formula  system  theory  remark  result
isolated Mg adatom at the A step of stepped Ti(0001) (square microfacet)  -  transition-state theory on r2SCAN+rVV10 with PBEsol's prefactor  this method missed its lab check on barriers; only a scale, as the barrier is under 3 kT  step-edge diffusion hop rate per path along the lower side of the step at 400 °C 1.5e+11 s⁻¹
zinc blende ZnS  hydrogen at an interstitial site (Hᵢ), C2v-symmetric defect, net charge -1  HSE06 at r2SCAN's lattice  -  mean H–Zn distance over 2 neighbors of the defect H atom in a 64-site cell with one k-point 1.808 angstrom